Calculated properties

1. Ti2Sn (P63/mmc), -1.5% (0001) biaxial strain: r²SCAN frequency of the lowest Γ-point optical mode (negative values denote imaginary frequencies) 64.32 cm^-1
2. ScRhAu4 (C2/m): PET-OMAD-S (machine-learned potential) frequency of the lowest Γ-point optical mode (negative values denote imaginary frequencies) 55.25 cm^-1
3. MnFe3 (Pm-3m): LDA (remark: doubtful) frequency of the lowest Γ-point optical mode (negative values denote imaginary frequencies) 194.9 cm^-1
4. Li3Tl (Fm-3m), +0.5% (111) biaxial strain: r²SCAN frequency of the lowest Γ-point optical mode (negative values denote imaginary frequencies) 178.9 cm^-1